Simulation summary

With MVS, we obtain for S12W2Y5 in C2/m (remark: doubtful: a missing or small moment may come from starting with too little spin, or none) a N(E) within ~0.4 eV of EF of 0.261 states/eV per atom.
With r²SCAN, we obtain for the neutral O(i) defect in ordered W0.75Mo0.25 in P4/mmm (32-atom supercell, referenced to the pure elements) a ΔEf of 0.5 eV.
Calculations on the (110) surface of H6OsSr2 in Fm-3m (thickness t = 8.0 Å) with HSE yield a calculated bandgap energy of 2.5 eV.
With r²SCAN, we obtain for the S(O) defect (4-fold site) in BaCO3 in Imm2 (1-in-18 replacement) a calculated largest spacing between adjacent energy levels near the Fermi level of 4.401 eV and a calculated energy gap between occupied and unoccupied states of 4.401 eV.